## Mo thermal ALD on Mo(110) with MoO2F2 as the precursor and CH3CH(CH3)OH as the co-reactant, doses: 10 Pa for 2 s then 100 Pa for 10 s, with 5 s purges
a mean-field microkinetic model on r2SCAN+rVV10//rev-vdW-DF2 (worse than guessing on published processes) results
remark: this model missed its lab check; saturation is unsure, as dense layers rebuild the surface; no growth of Mo, with solid MoO2 favoured; that may be false, as this functional puts deposition too far uphill
net Mo GPC at 300 °C: 0.00 atoms/nm²
net Mo GPC at 400 °C: 0.00 atoms/nm²